Computed values

According to PBEsol + Kubo-Greenwood, amorphous solid Ru<sub>50</sub>Nb<sub>50</sub> (melt-quenched, atoms at rest) (remark: the same calculation in r2SCAN missed its lab check on glasses; a learned potential made the glass) has a residual resistivity ρ<sub>0</sub> of 117 μΩ·cm.
According to PBEsol + Kubo-Greenwood, randomly placed interstitial O atoms in orthorhombic TiSi<sub>2</sub> in Cmcm, orthorhombic (3.0 per 100 lattice sites, begun on the site that a later DFT search found, atoms at rest, averaged over directions) (remark: not checked against measurements; the extrapolation to zero broadening is over 20% unsure) has a residual resistivity ρ<sub>0</sub> of 74.1 μΩ·cm and a residual resistivity per unit defect concentration of 24 μΩ cm per % of sites.
At the PBEsol + Kubo-Greenwood level, randomly placed Si vacancies in orthorhombic TiSi in Pnma, orthorhombic (12.0 per 100 lattice sites, or 24% of the Si sites, begun with parallel moments, atoms at rest, averaged over directions, two spin channels in parallel) (remark: spin mixing could raise it; may be somewhat high, as the method gives the perfect crystal a resistivity too; the host has few or slow carriers, so it may be off severalfold; the lattice partly rebuilt itself on relaxing; a cell changed shape, which a film might not allow; not fully relaxed; relaxed without spin) shows a residual resistivity ρ<sub>0</sub> of 179 μΩ·cm and a residual resistivity per unit defect concentration of 15 μΩ cm per % of sites.
According to PBEsol + Kubo-Greenwood, randomly placed Br atoms on Cu sites in Cu in Fm-3m (5.8 per 100 lattice sites, atoms at rest, averaged over directions) has a residual resistivity ρ<sub>0</sub> of 50.8 μΩ·cm and a residual resistivity per unit defect concentration of 8.8 μΩ cm per % of sites.
According to r²SCAN + Kubo-Greenwood on PBEsol geometries, randomly placed F atoms on Ru sites in tetragonal Ru<sub>2</sub>Al<sub>3</sub> in I4/mmm, tetragonal (6.0 per 100 lattice sites, or 15% of the Ru sites, atoms at rest, averaged over directions) (remark: many defects may have changed form on relaxing; not fully relaxed) has a residual resistivity ρ<sub>0</sub> of 185 μΩ·cm and a residual resistivity per unit defect concentration of 31 μΩ cm per % of sites.
According to r²SCAN + Kubo-Greenwood on PBEsol geometries, randomly placed Ag atoms on Al sites in CuAl2 in I4/mcm (2.9 per 100 lattice sites, or 4% of the Al sites, atoms at rest, averaged over directions) has a residual resistivity ρ<sub>0</sub> of 9.5 μΩ·cm and a residual resistivity per unit defect concentration of 3.3 μΩ cm per % of sites.
According to r²SCAN + Kubo-Greenwood on PBEsol geometries, randomly placed interstitial C atoms in cubic CoAl in Pm-3m, cubic (6.1 per 100 lattice sites, begun with parallel moments, atoms at rest, averaged over directions, two spin channels in parallel) (remark: not checked against measurements; spin mixing could raise it; functionals differ widely on it; not fully relaxed; this functional tends to overestimate metals' moments) has a residual resistivity ρ<sub>0</sub> of 87.7 μΩ·cm and a residual resistivity per unit defect concentration of 14 μΩ cm per % of sites.
At the PBEsol + Kubo-Greenwood level, amorphous solid Ni<sub>60</sub>Al<sub>15</sub>O<sub>25</sub> (melt-quenched, begun with parallel moments, atoms at rest, two spin channels in parallel) (remark: this method missed its lab check on glasses; spin mixing could raise it; its elements have begun to separate, so it may depend on the cell's size; a learned potential made the glass) shows a residual resistivity ρ<sub>0</sub> of 182 μΩ·cm.
At the LDA + Kubo-Greenwood on PBEsol geometries level, randomly placed W atoms on Al sites in Al in Fm-3m (12.0 per 100 lattice sites, atoms at rest, averaged over directions) shows a residual resistivity ρ<sub>0</sub> of 86.8 μΩ·cm and a residual resistivity per unit defect concentration of 7.2 μΩ cm per % of sites.
According to PBEsol + Kubo-Greenwood, antisite disorder in RuAl in Pm-3m (long-range order parameter 0.51, where 1 is ordered and 0 random, begun with parallel moments, atoms at rest, averaged over directions, two spin channels in parallel) (remark: not checked against measurements; spin mixing could raise it; relaxed without spin) has a residual resistivity ρ<sub>0</sub> of 227 μΩ·cm.
At the LDA + Kubo-Greenwood on PBEsol geometries level, randomly placed Ag atoms on W sites in cubic W in Im-3m, cubic (6.0 per 100 lattice sites, atoms at rest, averaged over directions) (remark: spin-orbit coupling, which is left out, would probably raise it) shows a residual resistivity ρ<sub>0</sub> of 40.5 μΩ·cm and a residual resistivity per unit defect concentration of 6.8 μΩ cm per % of sites.
At the PBEsol + Kubo-Greenwood level, randomly placed Cl atoms on Mo sites in cubic Mo<sub>3</sub>Si in Pm-3n, cubic (6.2 per 100 lattice sites, or 8% of the Mo sites, atoms at rest, averaged over directions) (remark: many defects may have changed form on relaxing) shows a residual resistivity ρ<sub>0</sub> of 86.6 μΩ·cm and a residual resistivity per unit defect concentration of 14 μΩ cm per % of sites.